Computed values

According to r2SCAN, GaAs (F-43m) with Te on 1.56% of the As sites (3.4×10²⁰ cm⁻³) (periodic array of neutral dopants, at the undoped r2SCAN lattice) (remark: not checked against measurements) has a SOC-induced change in EF − E_CBM (undoped host, rigid-band approximation, same electron concentration) of -0.001 eV.